DFT results

Calculations on tetragonal CsAuBr3 perovskite [I4/mmm] with r2SCAN yield a volume of 35 Å³ per atom.

Calculations on SnS2 [No. 14] (biaxial ε_∥ = -1%, (100) plane) with r2SCAN+D3(BJ) yield a strain energy E_s of 0.855 meV atom⁻¹ and an average in-plane stress (σ_xx + σ_yy)/2 (tensile > 0) of -0.427 GPa.

With rev-vdW-DF2, we obtain for W2CrSe4Te2 [No. 156] (ε_biax = +1.5% in the (0001) plane, all other strains zero) a theoretical band gap E_g of 0.6 eV.

Calculations on LaYAg3Zn [No. 8] (biaxial ε_∥ = +2%, (100) plane) with SevenNet-l3i5 (machine-learned potential) yield a strain energy E_s of 3.317 meV atom⁻¹ and an average in-plane stress (σ_xx + σ_yy)/2 (tensile > 0) of 1.122 GPa.

Calculations on CoAgAl2 [No. 225] with PBEsol yield a C44 of 81.57 GPa, a polycrystalline Poisson's ratio ν (Hill average) of 0.357, a longitudinal sound velocity v_l (polycrystalline) of 5.574 km s⁻¹, a polycrystalline transverse sound velocity of 2.630 km s⁻¹ and a Debye temperature Θ_D from the average sound velocity of 370.0 K.

Experiment gives Si (Fd-3m) a highest zone-centre phonon of 520 cm⁻¹ (Raman scattering). Calculations on Si [C2/m] with CHGNet 0.3.0 (machine-learned potential) (remark: without LO-TO splitting) yield a maximum zone-center phonon frequency (no LO-TO splitting) of 422 1/cm.

Calculations on Cr3NiAl4 [No. 123] with PET-OMat-S (machine-learned potential) yield a C44 of 109.2 GPa, a polycrystalline Poisson's ratio ν (Hill average) of 0.253, a longitudinal sound velocity v_l (polycrystalline) of 6.582 km s⁻¹, a polycrystalline transverse sound velocity of 3.787 km s⁻¹ and a Debye temperature Θ_D from the average sound velocity of 527.2 K.

With HSE06, we obtain for Co5PtNi2 [I4/mmm] (remark: doubtful: the run may have ended in a false, metastable or unconverged electronic or spin state) a volume of 12 Å³ per atom.

With PET-OMat-S (machine-learned potential), we obtain for MgTaCo2 [No. 225] (remark: without LO-TO splitting) a maximum zone-center phonon frequency (no LO-TO splitting) of 336 1/cm.

Calculations on LiNbPt2 [P4/mmm] (+2% biaxial strain in the (001) plane) with r2SCAN yield a lattice strain Δd/d_0 of the (001) planes of -2.446 %.

With HSE06, we obtain for La5Y3Sb8 [R-3m] (+2.25% biaxial strain in the (0001) plane) a theoretical band gap E_g of 0.0 eV.

With r2SCAN, we obtain for CoPtCu6 [No. 187] (in the unit cell of CoPtNi6) a polycrystalline transverse sound velocity of 2.363 km s⁻¹ and a Debye temperature Θ_D from the average sound velocity of 354.0 K.

With EAM (force field), we obtain for Ta7Pd6 [R-3m] a shear modulus (VRH average) of 41.39 GPa, an aggregate Young's modulus Y (VRH) of 115.9 GPa, a C11 of 274.5 GPa, a C12 of 166.6 GPa, a C13 of 151.2 GPa and a C33 of 256.6 GPa.

Calculations on Ag2FeCuAs2O8 [P-4] with HSE06 (remark: doubtful: it relaxed to a cell whose proportions differ from the given one's by over 8%) yield a maximum local spin moment of 3.539 μ_B.

Calculations on Ba2CdH6 [No. 139] with MS2 yield a theoretical band gap E_g of 1.7 eV.

With r2SCAN+D3(BJ), we obtain for C7H4Br2O [No. 11] an electron band mass of 6.14 m₀.